Simulation summary

Calculations on Rb4C5O10 in P2/m with DFT (r2SCAN) yield an average volume per atom of 17.1 Å3/atom. With optB86b-vdW, we obtain for IrTeBr in Pnma an average volume per atom of 24.6 Å3/atom. With DFT (r2SCAN), we obtain for Mg3OC2N4 in R3m an average volume per atom of 11.2 Å3/atom. With DFT-PBE, we obtain for orthorhombic MnCaO3 an average volume per atom of 10.5 Å3/atom. Calculations on RbNbSe2 in P63/mmc with HSE06+D3 yield an average volume per atom of 22.3 Å3/atom. With HSE06+D3, we obtain for Lu2Ba3O5Cl2 in I4/mmm an average volume per atom of 18.9 Å3/atom. Calculations on HfPbCl6 in Amm2 with r2SCAN+rVV10 yield an average volume per atom of 23.6 Å3/atom. Calculations on GaOsCe in P4/nmm (no spin) with DFT (r2SCAN) yield an average volume per atom of 20.3 Å3/atom. Calculations on V3Cr2F12 in P2 with r2SCAN+U yield an average volume per atom of 11.8 Å3/atom. With DFT-PBE, we obtain for Sc4NiBN4 in P4/nmm an average volume per atom of 11.0 Å3/atom. With DFT (r2SCAN), we obtain for In3Lu2 in P4/m an average volume per atom of 24.4 Å3/atom. Calculations on SrBaLi4Te4 in P2/m with HSEsol yield an average volume per atom of 29.2 Å3/atom. Calculations on Co2BeS4 in Fd-3m with DFT-PBE yield an average volume per atom of 14.5 Å3/atom. Calculations on LaPdTe in P4/nmm with DFT-PBE yield an average volume per atom of 27.8 Å3/atom. With DFT (r2SCAN), we obtain for YTlI4 in P21/c an average volume per atom of 45.5 Å3/atom. With DFT (r2SCAN), we obtain for NiCs2O3 in Cmcm an average volume per atom of 21.9 Å3/atom. Calculations on CrVC2 in P63/mmc with DFT (r2SCAN) yield an average volume per atom of 8.7 Å3/atom. Calculations on BiLuO3 in Cmc21 with r2SCANh yield an average volume per atom of 14.7 Å3/atom. Calculations on ThFeI5Br in P-1 with r2SCAN+U yield an average volume per atom of 46.9 Å3/atom. Calculations on Na2H3F5 in Amm2 with hybrid DFT (HSE06) yield an average volume per atom of 11.8 Å3/atom. With r2SCAN+rVV10, we obtain for Ru2SbS3 in C2/m an average volume per atom of 17.1 Å3/atom. With DFT-PBE, we obtain for Li2ReN3 in Cmc21 an average volume per atom of 12.6 Å3/atom. Calculations on Cr2ClF5 in I41md with r2SCAN+U yield an average volume per atom of 17.8 Å3/atom. With hybrid DFT (HSE06), we obtain for PtBi2O2S2 in Immm an average volume per atom of 18.1 Å3/atom.